DFT results

[PBE+D3(BJ)] AgPbF6 [P-1], on the lattice of AgSnF6: density of states N(E) averaged over approximately E_F ± 0.2 eV = 0.560 states/eV per atom
[PET-OMAD-S (machine-learned potential)] rhombohedral ordered Ga0.5Al0.5P [#160]: cell volume per atom = 20.5 Å^3/atom